Simulation summary

## amorphous In-Ga-Zn oxide (In:Ga:Zn = 3:1:1), In atom (bonded to 6 O at 2.10 to 2.44 Å), defect-free, quenched sample 3
HSE06 on r²SCAN geometries results
remark: such values missed their lab check, which had only other elements; a learned potential made the glass
QCC C_Q for In-115: -289 MHz

## an isolated pair of neutral Mg and Fe atoms, lowest electronic state found, head-on collision, by centre-of-mass energy
scalar-relativistic PBE0 results
remark: not checked against measurements
closest-approach distance at 1 eV: 1.980 Å
closest-approach distance at 3 eV: 1.744 Å
closest-approach distance at 10 eV: 1.425 Å
closest-approach distance at 30 eV: 1.142 Å
closest-approach distance at 100 eV: 0.878 Å
closest-approach distance at 300 eV: 0.638 Å